{"compound": "LaAg3Al2", "space_group": "P6/mmm", "system": "(11-21) surface, ending in half a plane of Ag over LaAg2Al2", "method": "DFT-r2SCAN", "surface energy [J m⁻²]": 1.02}